Calculated properties

With HSE06-D3(BJ)//r²SCAN+rVV10, we obtain for the reaction SiH4(g) + H* → SiH3* + H2(g) (exchange with a surface group; the molecule's Si atom gives one of its own H atoms to the leaving group, and takes the surface's) at a surface Si atom on H-covered Si(001)-2×1 (2.36 nm² cell) (remark: not checked against measurements) a ΔE_ads before reaction (negative if bound) of -0.30 eV, a reaction energy from separated reactants to separated products of -0.28 eV, an energy change from separated reactants to products still adsorbed on the surface of -0.32 eV and an E_des of the gaseous product of 0.05 eV.

Calculations on the reaction OH* + aniline → NHPh* + H2O (surface group's replacement) on hydroxylated α-cristobalite SiO2(101) with 4.9 single silanols per nm² (1.63 nm² cell) with r²SCAN+rVV10 (remark: not checked against measurements) yield a ΔE_ads before reaction (negative if bound) of -0.80 eV, a reaction energy from separated reactants to separated products of 0.25 eV, an E_rxn at the most stable site found (separated products vs. separated reactants) of 0.17 eV, an energy change from separated reactants to products still adsorbed on the surface of -0.02 eV and an E_des of the gaseous product of 0.27 eV.

With rev-vdW-DF2//r²SCAN+rVV10, we obtain for the reaction SiH2(g) + Cl* → SiH2Cl* (insertion in a surface bond) at a surface Ge atom on Cl-passivated Ge(111) (1.25 nm² cell) (remark: not checked against measurements; a structure isn't fully relaxed) a ΔE_ads before reaction (negative if bound) of -0.45 eV.

With r²SCAN+rVV10, we obtain for the etch step (*Ge)(*GeH)(*Si)SiH + HF(g) → (*Ge)(*Si)SiHF + *GeH2 (HF breaking the Si-Ge dimer bond) on 2×1-reconstructed Si0.5Ge0.5(100) surface, one H per dimer atom (at a site where one Si atom starts bonded to H at 1.49, Si at 2.36, Ge at 2.40, Ge at 2.45 Å, 1.22 nm² cell) (remark: not checked against measurements; one random arrangement of the alloy) an adsorption energy of the reactant in the initial state, negative when bound of -0.24 eV and an E(product) − E(separated reactants) of -1.19 eV.